DFT results

RhMn3As in P-4m2, tetragonal by DFT-PBEsol → theoretical density 6.761 g/cm3, nearest-neighbor distance averaged over all atoms 2.382 Å, lattice parameter a 3.875 Å, mean bond length between the Rh site and its 8 nearest neighbours 2.589 Å
P2SSe2 in C2/m, monoclinic by r2SCAN+D3(BJ) (remark: doubtful) → average high-frequency dielectric constant 14.46, long-wavelength refractive index n_∞ averaged over polarisation directions 3.802
Ti2HfSi6 in C222, orthorhombic by HSEsol → atomic volume 14.4 A^3/atom
SnMg2GeO6 in R3, rhombohedral by DFT-PBEsol → bulk modulus B_0 162 GPa
Mg2RuSc2 in I4/mmm, tetragonal by r2SCAN+SOC → density of states within about 0.2 eV of the Fermi energy 0.436 states/eV per atom
TlKTeSe4 in Cm, monoclinic, +2.4% biaxial strain in the (001) plane by DFT-PBEsol (remark: doubtful) → static dielectric constant κ 31.8
Ga3PO7 in R3m by hybrid DFT (HSE06) → calculated band-gap energy 5.43 eV
RhAuMg2 in P4/mmm, tetragonal by r2SCAN+rVV10 → atomic volume 15.7 A^3/atom